DFT results

SiH3Cl* dissociation to SiH2Cl* and H* on the Co/Si-terminated CoSi(100) surface at a preadsorbed CO coverage of 3.4 nm⁻², slab area 1.17 × 10⁻¹⁴ cm² per cell; harmonic transition-state theory on optB88-vdW//rev-vdW-DF2 (remark: the same calculation in rev-vdW-DF2 missed its lab check on clean surfaces' barriers); log10(k_rev/s⁻¹) at 300 °C, per site at unit coverages: 10.6; log10 of the reactive sticking coefficient at 300 °C, neglecting site blocking by the layer: 0.0
the reaction Si3H8* → SiH3SiHSiH3* + H* on Ni/Si-terminated NiSi(111) precovered with 1.9 (EtCp) per nm², 1.54 nm² cell; harmonic transition-state theory on RPBE//rev-vdW-DF2; log10(k_rev/s⁻¹) at 300 °C, per site at unit coverages: -2.8; log10 of the reactive sticking coefficient at 300 °C, neglecting site blocking by the layer: -12.7
IrH(PF3)4* → Ir(PF3)4* + H* on Ir(111) precovered with 3.7 N/nm², slab area 1.61 × 10⁻¹⁴ cm² per cell; harmonic transition-state theory on RPBE//rev-vdW-DF2 (remark: an adsorbed state may be short-lived; the barrier may be too low, as DFT didn't follow the whole path); log10(k_rev/s⁻¹) at 300 °C, per site at unit coverages: 8.3
splitting of surface-bound SiHCl3 into adsorbed SiCl3 and one hydrogen adatom on the silicon-terminated (111) face of NiSi2 precovered with 15.6 nickel atoms per square nanometer, slab area 1.15 × 10⁻¹⁴ cm² per cell; harmonic transition-state theory on optB88-vdW//rev-vdW-DF2 (remark: the same calculation in rev-vdW-DF2 missed its lab check on clean surfaces' barriers; only an estimate, as no saddle converged; may be too fast, as any rise to the separated fragments isn't counted; a reactant or product has no intact minimum); log10(k_rev/s⁻¹) at 300 °C, per site at unit coverages: 11.8
reaction Al(CH3)2(Cp)* → Al(CH3)(Cp)* + CH3* on Al-terminated Ni2Al3(10-11); harmonic transition-state theory on RPBE//rev-vdW-DF2; log10(k_rev/s⁻¹) at 300 °C, per site at unit coverages: 8.7; common logarithm of the reaction probability per molecule striking the surface from the gas at 300 °C: -4.0
splitting of surface-bound HCOOH into surface-bound CHOH and O on the ruthenium (0001) surface already carrying 1.9 cyclopentadienyl ligands per square nanometer, slab area 1.59 × 10⁻¹⁴ cm² per cell; harmonic transition-state theory on RPBE//rev-vdW-DF2 (remark: an adsorbed state may be short-lived); log10(k_rev/s⁻¹) at 300 °C, per site at unit coverages: 3.3
reaction Al(CH3CH(CH2)CH3)2(acac)* → Al(CH3CH(CH2)CH3)2* + acac* on Al/Cu-terminated θ-CuAl2(101), acac: acetylacetonate; harmonic transition-state theory on RPBE//rev-vdW-DF2; log10(k_rev/s⁻¹) at 300 °C, per site at unit coverages: 6.7; common logarithm of the reaction probability per molecule striking the surface from the gas at 300 °C: -15.8
*Mo(NH)I → *MoI + *NH on β-Mo2N(001) (Mo/N-terminated); harmonic transition-state theory on optB88-vdW//rev-vdW-DF2 (remark: the same calculation in rev-vdW-DF2 missed its lab check on barriers; a lower path, on which other bonds change too, may exist); log10(k_rev/s⁻¹) at 300 °C, per site at unit coverages: 6.0
reaction Zr(CH3C(CH2)CH3)CpCl2* → ZrCpCl2* + CH3C(CH2)CH3* on Al-terminated D023-ZrAl3(110); harmonic transition-state theory on r2SCAN+rVV10//rev-vdW-DF2 (remark: the same calculation in rev-vdW-DF2 missed its lab check on barriers); log10(k_rev/s⁻¹) at 300 °C, per site at unit coverages: 1.9
reaction H2O* + O* → 2 OH* on Al/Co-terminated CoAl(110) precovered with 6.6 AlCl per nm², slab area 0.91 × 10⁻¹⁴ cm² per cell; harmonic transition-state theory on RPBE//rev-vdW-DF2; log10(k_rev/s⁻¹) at 300 °C, per site at unit coverages: 9.4
reaction Cu(Cp)* → Cu(cyclo[CCHCHCHCH])* + H* on Cu(111); harmonic transition-state theory on r2SCAN+rVV10//rev-vdW-DF2 (remark: the same calculation in rev-vdW-DF2 missed its lab check on barriers; an adsorbate's ring lies on the surface, and has nearly left its metal); log10(k_rev/s⁻¹) at 300 °C, per site at unit coverages: 5.3
loss of H from Si2H6* giving SiH3SiH2* + H* on Si-terminated MnP-type RhSi(011), axes b < a < c, pre-dosed with 12.6 Si per nm², slab area 1.58 × 10⁻¹⁴ cm² per cell; harmonic transition-state theory on RPBE//rev-vdW-DF2 (remark: the search may have missed a lower arrangement of the layer); log10(k_rev/s⁻¹) at 300 °C, per site at unit coverages: 2.7; common logarithm of the reaction probability per molecule striking the surface from the gas at 300 °C: -8.6
the reaction ScCp2* + AlH(CH3)2Cl* → ScHCp2* + Al(CH3)2Cl* on Al/Sc-terminated Al3Sc(111); harmonic transition-state theory on r2SCAN+rVV10//rev-vdW-DF2 (remark: the same calculation in rev-vdW-DF2 missed its lab check on barriers; an adsorbate's ring lies on the surface, and has nearly left its metal; the saddle is only one stage's, and another may be higher; DFT didn't follow the whole path); log10(k_rev/s⁻¹) at 300 °C, per site at unit coverages: 2.1
the reaction BHOC(CH3)(CHC(CH3)(O))* → acac* + BH* on Rh(100), acac: acetylacetonate; harmonic transition-state theory on RPBE//rev-vdW-DF2 (remark: a lower path, on which other bonds change too, may exist; the barrier may be far too high, as the path may not begin at the reactant's lowest pose; further bonds break past the saddle); log10(k_rev/s⁻¹) at 300 °C, per site at unit coverages: 3.3
splitting of an adsorbed H2 molecule into 2 H adatoms on I-precovered Mo(321), I coverage 6.3 nm⁻², slab area 1.11 × 10⁻¹⁴ cm² per cell; harmonic transition-state theory on r2SCAN+rVV10//rev-vdW-DF2 (remark: the same calculation in rev-vdW-DF2 missed its lab check on clean surfaces' barriers; getting through the layer probably has a higher barrier; the saddle is mainly another motion than the bond's breaking); log10(k_rev/s⁻¹) at 300 °C, per site at unit coverages: 1.6; log10 of the reactive sticking coefficient at 300 °C, neglecting site blocking by the layer: -1.3
bond scission in Si2H6* yielding SiH3SiH2* + H* on Si-terminated TiSi(210) (axes chosen so that b < c < a); harmonic transition-state theory on rev-vdW-DF2 (remark: this method missed its lab check on barriers; the barrier may be far too high, as the path may not begin at the reactant's lowest pose; no saddle, as the path falls straight to the products); log10(k_rev/s⁻¹) at 300 °C, per site at unit coverages: 7.9
TaI* → Ta* + I* bond scission on Si-terminated TaSi2 (10-12) pre-covered with 15.7 Si nm⁻², slab area 1.53 × 10⁻¹⁴ cm² per cell; harmonic transition-state theory on RPBE//rev-vdW-DF2 (remark: the surface itself rearranges; the layer rearranges into a lower form than its reference; an adsorbed state may be short-lived; counts from the reactant's rearranged layer; the top may be too high, as its layer is in a higher form than the reactant's; the layer is metastable); log10(k_rev/s⁻¹) at 300 °C, per site at unit coverages: 11.9
the reaction H2O* → OH* + H* on Si-terminated PtSi(011) (axes b < a < c) precovered with 15.8 Si per nm², 1.58 nm² cell; harmonic transition-state theory on RPBE//rev-vdW-DF2 (remark: the surface itself rearranges; the layer rearranges into a lower form than its reference; an adsorbed state may be short-lived; the search may have missed a lower arrangement of the layer); log10(k_rev/s⁻¹) at 300 °C, per site at unit coverages: -2.4
AlH3Cl* → AlH2Cl* + H* on Al/Ru-terminated RuAl(110); harmonic transition-state theory on optB88-vdW//rev-vdW-DF2 (remark: the same calculation in rev-vdW-DF2 missed its lab check on barriers); log10(k_rev/s⁻¹) at 300 °C, per site at unit coverages: 3.4
*BH3 + *F → *BH2 + *HF on Pt(111); harmonic transition-state theory on r2SCAN+rVV10//rev-vdW-DF2 (remark: the same calculation in rev-vdW-DF2 missed its lab check on barriers; only an estimate, as no saddle converged); log10(k_rev/s⁻¹) at 300 °C, per site at unit coverages: 6.5
bond scission of adsorbed SiHBr3 that gives SiHBr2* and Br* on tungsten (110); harmonic transition-state theory on RPBE//rev-vdW-DF2 (remark: it probably has a faster way to split); log10(k_rev/s⁻¹) at 300 °C, per site at unit coverages: -14.1; common logarithm of the reaction probability per molecule striking the surface from the gas at 300 °C: -8.2
the reaction N2* → 2 N* on Si/Ti-terminated Ti5Si3(0001); harmonic transition-state theory on optB88-vdW//rev-vdW-DF2 (remark: the same calculation in rev-vdW-DF2 missed its lab check on barriers; the program warned about an electronic state; an adsorbed atom has sunk below the surface); log10(k_rev/s⁻¹) at 300 °C, per site at unit coverages: -47.6
elementary step SiBrI3* → SiI3* + Br* over the silicon-terminated (021) facet of C49-phase TiSi2 (axis convention a < c < b); harmonic transition-state theory on rev-vdW-DF2 (remark: this method missed its lab check on barriers; the surface itself rearranges; an adsorbate has partly split; a lower path, on which other bonds change too, may exist; further bonds break past the saddle); log10(k_rev/s⁻¹) at 300 °C, per site at unit coverages: -6.8
surface reaction Si2Cl6* → SiCl2SiCl3* + Cl* over ZrSi2(021), Si-terminated, axes c < a < b; harmonic transition-state theory on rev-vdW-DF2 (remark: this method missed its lab check on barriers; DFT didn't follow the whole path); log10(k_rev/s⁻¹) at 300 °C, per site at unit coverages: -4.2; common logarithm of the reaction probability per molecule striking the surface from the gas at 300 °C: -2.5